DFT results

4H-SiC, boron interstitial, polytype 4H, defect charge 0, total spin 1/2, point group close to Cs | r²SCAN on HSE06 geometries (remark: this charge is never the stable one) | N↑ − N↓ summed over all B atoms 0.06 electrons | N↑ − N↓ summed over all C atoms 0.64 electrons | N↑ − N↓ summed over all Si atoms 0.29 electrons